- Y3Rh2 [R-3], neutral N interstitial, 30-atom cell, from the pure elements: DFT-HSE06 (remark: doubtful: it includes the strain energy of another functional's geometry) E_f -2.83 eV
- ZnSnSbBi [R3m]: DFT (LDA) calculated band-gap energy 0.00 eV
- Sn8C4AsPSe2 [Imm2]: HSE12 (remark: doubtful: it includes the strain energy of another functional's geometry) mixing enthalpy with respect to P-6m2 Sn4C2AsSe and P-6m2 Sn4C2PSe 0.652 meV/atom
- LiBaGaP2 [C2/m]: DFT-PBEsol average volume per atom 21.4 Å3/atom